YCu4In (F-43m) (after r2SCAN structural relaxation) was studied in HSE06 (remark: its Fermi surface is small, so slight doping could change this greatly), where its ρ₀λ product (constant mean free path approximation) equals 641 ×10⁻¹⁶ Ω m².
Within r2SCAN+rVV10//rev-vdW-DF2, the reaction AlCl* + H* → Al* + HCl* on Al/Rh-terminated RhAl(110) (remark: this method puts whole depositions too far uphill) is found to have a surface reaction energy ΔE, each adsorbate in its own cell of 2.58 eV.
An In atom (neighbours O at 2.08, 2.15, 2.17, 2.19, 2.21 and 2.28 Å; nearest metal Ga at 3.00 Å; 4.9 Å from the defect) at an O vacancy (charge +1; the missing O was bonded to 1 In, 1 Ga and 1 Zn; nearest metals Ga at 1.9 Å, In at 2.1 Å, Zn at 2.1 Å, Zn at 3.4 Å and Ga at 3.5 Å) in amorphous In-Ga-Zn oxide (In:Ga:Zn = 1:2:1) was studied in LAK on r2SCAN geometries (remark: a learned potential made the glass; this form is never the stable one in HSE06), where its s-projected atomic spin population (PAW sphere) equals 0.003 electrons, its p-electron spin moment of the atom within its PAW sphere equals 0.003 electrons and its d-orbital spin population in the atom's PAW sphere equals 0.002 electrons.
Within RPBE ΔSCF on r2SCAN+rVV10 geometries, an O atom (bonded to 3 W of the surface; one of 3 alike) of reacted O3 (split into 3 × O (on W)) on bare W(110) slab (adsorbate coverage of 0.88 per nm²) (remark: its lab check passed, but had no case like this; other products may be lower) is found to have an O 1s BE (vs. E_F, one-point calibration to experiment) of 530.58 eV.
Within r2SCAN+rVV10, Cl adsorbed on clean Si(100)-p(2×2) with tilted dimers, 8.5 atoms/nm² (1.18 nm² supercell) (remark: a rebuilt layer, which a real surface needn't reach; from a provisional projection) is found to have a pre-modification mean ICOHP of the Si-Si back bonds that survive, at surface Si that becomes bonded to 1 added Cl of -5.62 eV and a mean ICOHP per intact Si–Si back bond in the modified surface, surface Si carrying 1 added Cl of -5.16 eV.
the reaction cyclo[C(CH2CH3)(SiI)CHCHCHCH]* → cyclo[C(CH2CH3)(Si)CHCHCHCH]* + I* on Si-terminated CoSi2(111) was studied in optB88-vdW//rev-vdW-DF2 (remark: the same calculation in rev-vdW-DF2 missed its lab check; the saddle has no imaginary mode on a rigid slab; an earlier saddle may be higher), where its intrinsic activation energy of the surface step, from the adsorbed reactant equals 0.41 eV.
the reaction Si(CH3)(N(CH3)2)* → SiN(CH3)2* + CH3* on Mo(110) was studied in RPBE//rev-vdW-DF2 (remark: not checked against measurements), where its surface reaction energy ΔE, each adsorbate in its own cell equals -0.43 eV.
An In atom (bonded to 4 O; to 6 O without the defect; 2.50 Å from the defect) at interstitial H (charge +1; as a hydroxyl; nearest metals In at 2.5 Å, Zn at 2.5 Å, Zn at 2.5 Å, Ga at 2.7 Å and Ga at 3.0 Å) in amorphous In-Ga-Zn oxide (In:Ga:Zn = 3:1:2) was studied in HSE06 on r2SCAN geometries (remark: such values missed their lab check, which had only other elements; a learned potential made the glass), where its indium-115 quadrupolar coupling C_Q equals 130 MHz.
substitutional S at a lattice site 2.2 Å below the stepped Ir(211) surface was studied in r2SCAN+rVV10 on rescaled rev-vdW-DF2 geometries (remark: the same calculation in rev-vdW-DF2 missed its lab check on pure metals; metastable, as the impurity lies over 1 eV lower away from the site), where its substitution energy of S for Ir (S referenced to gas-phase H2S minus H2, Ir to solid Ir) equals 2.05 eV and its segregation energy relative to the equivalent site 4.6 Å below the surface (negative if this site is favored) equals -0.66 eV.
the reaction Rh(acac)3* + H* → Rh(acac)2* + Hacac* on Rh(111) precovered with 5.1 H per nm² (1.57 nm² cell, Hacac: acetylacetone (enol), acac: acetylacetonate) was studied in harmonic transition-state theory on optB88-vdW//rev-vdW-DF2 (remark: the same calculation in rev-vdW-DF2 missed its lab check on clean surfaces' barriers; the barrier may be too low, as DFT didn't follow the whole path; DFT didn't follow the whole path; may be too fast, as any rise to the separated fragments isn't counted), where its log10 of the site-normalized forward rate constant in s⁻¹ at unit coverages, 200 °C equals -2.4, its log10 of the site-normalized forward rate constant in s⁻¹ at unit coverages, 300 °C equals 0.4 and its log10 of the site-normalized forward rate constant in s⁻¹ at unit coverages, 400 °C equals 2.4.
Within r2SCAN-D4//ωB97X-D3(BJ), the dissociation of an isolated RhF6 molecule into RhF5 and F⁻ upon capture of a free electron (remark: not checked against measurements) is found to have an E_th (thermochemical, 0 K) of -0.56 eV.
Pca2₁ ZrO2 with La on 12.5% and Ta on 12.5% of the cation sites (cell and ions relaxed to zero stress, single Zr24La4Ta4O64 SQS cell) was studied in r2SCAN+rVV10 (remark: the polar phase is strongly distorted), where its cell volume normalized per cation site equals 35.55 Å^3 and its mean polar off-site displacement of the anion sublattice from fluorite equals 0.169 Å.
Within PBE0-D3(BJ)/SMD//B3LYP-D4, rupture of the silicon–carbon bond of the low-k organosilicate model compound Si(OSiH3)3-CH3 by the F⁻ anion in an aqueous medium (3 additional explicit H₂O, etchant at 1 mol L⁻¹, associative reaction path) (remark: this method missed its lab check) is found to have a ΔG(separated reactants → reactant complex) at 25 °C of 44.2 kJ/mol, a relative Gibbs energy of TS1 (Si-F formation, 25 °C, separated reactants taken as zero) of 67.6 kJ/mol, a ΔG(separated reactants → intermediate adduct) at 25 °C of 56.7 kJ/mol, a Gibbs energy of the second transition state relative to the separated reactants (Si-O forms, Si-C breaks and H transfer, 25 °C) of 195.0 kJ/mol and a ΔG of the product complex vs. separated reactants (25 °C) of -43.7 kJ/mol.
Within ωB97M-V/SMD//B3LYP-D4 with 12 explicit outer waters and a learned potential's vibrations, the aqueous conversion of [Fe(NH3)2(OH)(H2O)2]⁺ (trigonal bipyramidal, quintet) to [Fe(NH3)2(OH)(H2O)3]⁺ (octahedral, quintet) (balanced by liquid water) (remark: not checked against measurements; unsure by about 10 kJ/mol) is found to have a ΔG°(25 °C) of 6.0 kJ/mol.
Pca2₁ HfO2 with Al on 6.25% and Nb on 6.25% of the cation sites (cell and ions relaxed to zero stress, single Hf28Al2Nb2O64 SQS cell) was studied in r2SCAN+rVV10, where its ECN(O) equals 3.3 and its d_mean(O), bond length equals 2.105 Å.
Within LDA, Fe-doped monoclinic HfO2 (P21/c) with Fe on 6.25% of cation sites and charge-compensating vacancies on 1.56% of O sites (cell and ions relaxed to zero stress, single Hf30Fe2O63 SQS cell) (remark: not checked against measurements) is found to have a shortest pseudocubic lattice parameter of 5.049 Å, a length of the middle pseudocubic axis of 5.118 Å and a max(a_pc, b_pc, c_pc) of 5.217 Å.